First-principles data

compound	case	method	remark	calculated gap of the cell at Γ (before the molecule comes) [eV]	calculated gap of the cell at Γ (with the molecule beside it, before it reacts) [eV]	calculated gap of the cell at Γ (at the transition state) [eV]	calculated gap of the cell at Γ (in the product) [eV]
GeS2 glass	reaction Ge-S + HBr → Ge-Br + H-S of one molecule with one Ge-S bond, at one 2.27 Å bond picked as typical, with the attacked Ge bonded to 4 S, and the leaving S to 2 Ge at an angle of 82° to the bond	r2SCAN+rVV10	a learned potential made the glass	1.73	1.76	1.65	1.68